First-principles data

We ran PBE+D3(BJ) on antimony(III) sulfide (No. 12) (ε_biax = +3% in the (001) plane, all other strains zero) (remark: without LO-TO splitting) and found that its top zone-centre optical mode is 315 cm-1.
When a two-dimensional (2D) nanosheet of tungsten(IV) selenide is calculated with r2SCAN meta-GGA, the electron affinity is 3.69 eV.